Simulation summary

formula & space group & system & theory & remark & result \\
\hline
gaseous SiEt(NMe2)2 & - & name: bis(dimethylamido)(ethyl)silicon & ωB97M-V//ωB97X-D3(BJ) & - & positive-ion energy change on relaxing from the neutral's geometry -1.31 eV; energy change on structural relaxation of the anion after vertical electron attachment -0.74 eV \\
gas-phase dissociation GaMe2Br → GaMeBr + CH3 & - & - & ωB97M-V//ωB97X-D3(BJ) & not checked against measurements & 0 K bond dissociation energy 3.17 eV \\
gas-phase dissociation SiMeF2 → SiF2 + CH3 & - & - & PBE0-D3(BJ)//ωB97X-D3(BJ) & not checked against measurements & 0 K bond dissociation energy 1.94 eV \\
CuAu-I ordered InGaAs2 & P-4m2 & Sb on Ga's site, In and Ga in alternate (001) planes (the real alloy is mostly random), charge +2 & r2SCAN meta-GGA & - & mean QTAIM charge q(As) of 4 atoms 2.6 Å from the centre of the defect -0.57 e; mean QTAIM charge q(Ga) of 4 atoms 4.2 Å from the centre of the defect 0.68 e; mean QTAIM charge q(In) of 4 atoms 4.2 Å from the centre of the defect 0.71 e; mean QTAIM charge q(In) of 3 atoms 4.3 Å from the centre of the defect 0.71 e \\
Y-doped anatase TiO2 with 2 Y substituting for Ti and 1 oxygen vacancy per 8 formula units & - & lowest arrangement found, stress-free & DFT (PBEsol) & the same calculation in r2SCAN+rVV10 missed its lab check; the anatase cell is probably only metastable; the anatase cell is partly reconstructed; these methods wrongly put other TiO2 phases below rutile & relative energy (rutile = 0) -87.1 meV per formula unit \\
reaction Ru(C6H6)(chd)* → Ru(cyclo[CH2CHCHCHCHCH])(C6H6)* + H* on Ru(0001) & - & chd: 1,3-cyclohexadiene & harmonic transition-state theory on RPBE//rev-vdW-DF2 & the reactant is unbound in this method, so this means little & decadic logarithm of the forward rate coefficient in s⁻¹ at 200 °C 3.8; decadic logarithm of the forward rate coefficient in s⁻¹ at 300 °C 5.3; decadic logarithm of the forward rate coefficient in s⁻¹ at 400 °C 6.4 \\
Ca-substituted perovskite BaTiO3 (2 Ca on Ba sites per 8 formula units) & - & one quasi-random cell, stress-free, space group P4mm, pseudocubic axes a ≤ b ≤ c & r²SCAN+rVV10 & not checked against measurements; the perovskite cell's tilts and polarity may come from its cation order; the cell is polar, so this may be a frozen ferroelectric's response; includes local shifts around the defects & P_ion (formal charges) 28.2 μC cm⁻² \\
aqueous species Hg(NH3)5²⁺ & - & trigonal bipyramidal, singlet & ωB97M-V/SMD//B3LYP-D4 with no outer waters & - & lowest Wiberg bond order from Hg to ammonia 0.14; highest Wiberg bond order from Hg to ammonia 0.18 \\
the reaction P2* → 2 P* on Si-terminated tetragonal WSi2(112) & - & - & rev-vdW-DF2 & not checked against measurements; the surface itself rearranges & reaction energy E_rxn, non-interacting separate adsorbates -0.29 eV \\
substitutional Hf at the Al site 4.4 Å below the Al/Ir-terminated IrAl(110) surface & - & - & r²SCAN+rVV10 on rescaled rev-vdW-DF2 geometries & the same calculation in rev-vdW-DF2 missed its lab check on pure metals & Hf-for-Al substitution energy vs. solid hafnium and aluminum 0.37 eV \\
removal of one chlorine atom from an isolated RuFCl3 molecule to leave RuFCl2 & - & - & r²SCAN-D4//ωB97X-D3(BJ) & not checked against measurements; a ground state's spin is unsure & 0 K bond dissociation energy 2.46 eV \\
β-Si3N4(0001) with 6.0 NH2 and 6.0 NH per nm² & - & surface N atom (bonded to 2 Si, and to Hf of the adsorbate; 1.4 Å below the adsorbate-free surface's top heavy atom) beside the adsorbed product of the step N-H* + Hf(OMe)4 → N-Hf(OMe)3* + MeOH, coverage 0.67 per nm² & HSE06 ΔSCF on r²SCAN+rVV10 geometries & its lab check passed, but had no case like this; the product may have lower forms & N 1s core-level binding energy (CLBE, from the surface's pre-adsorption vacuum level, aligned to one measured peak) 399.58 eV; N 1s core-level shift with respect to the substrate line -0.86 eV \\
Cu2Al3 & P-3m1 & Al vacancy, the 1a Al site & r2SCAN meta-GGA & - & point-defect relaxation volume from a 180-site supercell calculation -6.8 Å^3; distance from the vacancy to the nearest Cu atom 2.44 Å \\
amorphous SiO2 surface with an OH density of 4.1 nm⁻² & - & MoCl5 adsorbed on a full inhibitor layer of methanesulfonic acid (bound by MeSO3H + OH* → CH3SO3* + H2O; 3.4 per nm²), 1.45 nm² cell & rev-vdW-DF2//r²SCAN+rVV10 & not checked against measurements; one patch of a glass that a learned potential made; the slab has a lower form & E_ads of the molecule (negative = bound) -0.61 eV \\
diamond cubic Si & Fd-3m & ruthenium at an interstitial site, charge -1, spin 1/2, about D2d symmetry, nucleus: Ru with 10 Si at 2.44 to 2.73 Å, part of the defect and with the most spin & HSE06 hybrid DFT & - & local spin population from Voronoi analysis 0.686 electrons; s-projected spin magnetization within the atom's PAW sphere 0.002 electrons; d-orbital spin population in the atom's PAW sphere 0.648 electrons \\
gas-phase ion-pair formation e⁻ + AlMe3(PMe3) → AlMe3⁻ + PMe3⁺ + e⁻ & - & - & r²SCAN-D4//ωB97X-D3(BJ) & not checked against measurements & thermodynamic threshold (T = 0 K) 8.42 eV \\